Formula, Space group, Case, Functional, Remark, Result
tungsten carbide, "P6̄m2, No. 187", Ir replacing C, r2SCAN, -, "Bader charge on Ir -0.86 e; Ir site moment, m(Ir) 0 Bohr magnetons; defect relaxation volume 16.0 Å^3; shortest Ir-W interatomic distance 2.31 Å; shortest Ir-C interatomic distance 2.41 Å"
adsorbate-free Ir(111), -, "surface Ir atom (bonded to 9 Ir, and to Cl of the adsorbate; 0.1 Å above the adsorbate-free surface's top heavy atom; one of 4 alike) beside intact adsorbed WCl6, coverage 0.98 per nm²", r²SCAN on r²SCAN+rVV10 geometries, "at best metastable, as a reacted form is lower", Q_Bader of Ir (ground state) 0.09 e; Bader charge of Ir with the core hole (hole charge included) -0.07 e